First-principles data

* hydroxylated (101) face of α-cristobalite (SiO2) bearing 4.9 Q³ silanols per nm², etch step (*O)SnF3 + HF(g) + H2O(g) → *OH + H2O(g) + SnF4(g) (HF breaking the last Sn-O back bond, with H2O as the proton's relay; once the site has reacted with 2 HF; Sn in place of the reacting Si atom; the site also has a dative bond to *OH), 1.63 nm² cell: HSE06-D3(BJ)//r2SCAN+rVV10 (remark: r2SCAN+rVV10 missed its lab check on barriers; a barrierless path may exist; a higher saddle may lie on the way; the saddle covers only a later part of the step) ΔE‡ measured from the separated reactants -0.41 eV